Q: What does MACE-MPA-0 (machine-learned potential) give for a (010)-oriented WNbGe2Si2 surface in Amm2 (7.0 Å film)?
A: The surface energy is 1.55 J/m².

Q: What does DFT-PBEsol give for a (010)-oriented Si2CGe surface in Cm (5.1 Å film)?
A: The surface energy is 1.31 J/m².

Q: What does DFT-PBE give for a (110)-oriented CsCl-type FeCo surface (12.1 Å film)?
A: The surface energy is 2.30 J/m².

Q: What does DFT (LDA) give for the (110) surface of VCoSi in F-43m (9.5 Å film) (remark: doubtful: it includes the strain energy of another functional's geometry)?
A: The surface energy is 3.11 J/m².

Q: What does MACE-MPA-0 (machine-learned potential) give for a (11-20)-oriented SnPb4Se4Te surface in R3m (4.3 Å film)?
A: The surface energy is 0.16 J/m².

Q: What does PBE+rVV10L give for a (10-10)-oriented NiAs-type TiS surface (5.6 Å film) (remark: doubtful: it includes the strain energy of another functional's geometry)?
A: The surface energy is 1.16 J/m².

Q: What does PET-OMat-S (machine-learned potential) give for a (010)-oriented NiCoFe surface in Imm2 (3.5 Å film)?
A: The surface energy is 2.46 J/m².

Q: What does DFT-PBE give for the (001) facet of argutite (GeO2) (7.2 Å film) (remark: doubtful: it includes the strain energy of another functional's geometry)?
A: The surface energy is 1.95 J/m².

Task: estimate the EAM (force field) result for a (110)-oriented PdCoFe2 surface in P4/mmm (5.7 Å film).
Answer: surface energy 1.74 J/m²

Task: estimate the EAM (force field) result for a (10-10)-oriented Mo2W surface in P-3m1 (3.8 Å film).
Answer: surface energy 2.61 J/m²

Task: estimate the EAM (force field) result for the (111) surface of L12 PdAu3 in Pm-3m (7.1 Å film).
Answer: surface energy 1.05 J/m²

Task: estimate the DFT-PBEsol result for a (110)-oriented RuGe surface in Pm-3m (6.4 Å film).
Answer: surface energy 1.61 J/m²

Task: estimate the MACE-MPA-0 (machine-learned potential) result for the (001) surface of MgHf2O5 in Cmcm (15.5 Å film).
Answer: surface energy 1.62 J/m²

Task: estimate the DFT-PBE result for a (11-20)-oriented Al2NP surface in R3m (10.3 Å film) (remark: doubtful: it includes the strain energy of another functional's geometry).
Answer: surface energy 0.33 J/m²

Task: estimate the DFT-PBEsol result for a (110)-oriented rock-salt PbS surface (10.4 Å film).
Answer: surface energy 0.56 J/m²

Task: estimate the MACE-MPA-0 (machine-learned potential) result for the (110) surface of L10 PtFe in P4/mmm (3.8 Å film).
Answer: surface energy 2.05 J/m²

Q: What does RPBE give for the (111) surface of Mg2Si in Fm-3m (18.3 Å film) (remark: doubtful: it includes the strain energy of another functional's geometry)?
A: The surface energy is 0.54 J/m².

Q: What does PET-MAD-S 1.6+D3(BJ) (machine-learned potential) give for the (11-20) surface of Ga3AlPAs3 in R3m (6.0 Å film)?
A: The surface energy is 0.95 J/m².

Q: What does DFT-PBEsol give for a (010)-oriented NiCoGe2 surface in Pmc21 (17.6 Å film)?
A: The surface energy is 2.11 J/m².

Experimentally, SiO2 (phase not stated) has a mean surface energy of 0.287 J/m².
Q: What does BKS (force field) give for the (010) surface of SiO2 in Pna21 (7.1 Å film) (remark: doubtful)?
A: The surface energy is 2.80 J/m².

Q: What does DFT-PBEsol give for a (010)-oriented Al3GaIn2P3As3 surface in Cm (12.1 Å film)?
A: The surface energy is 0.77 J/m².

Task: estimate the WC result for a (101)-oriented CuO surface in P42/mmc (10.3 Å film) (remark: doubtful: it includes the strain energy of another functional's geometry).
Answer: surface energy 0.78 J/m²

In the lab, Fe (α (bcc), Im-3m) shows a mean surface energy of 2.2 J/m².
Task: estimate the DFT-PBEsol result for a (11-20)-oriented epsilon-Fe surface (7.3 Å film) (remark: doubtful).
Answer: surface energy 4.18 J/m²

Q: What does DFT-PBE give for the (001) surface of rock-salt NaF in Fm-3m (7.0 Å film)?
A: The surface energy is 0.26 J/m².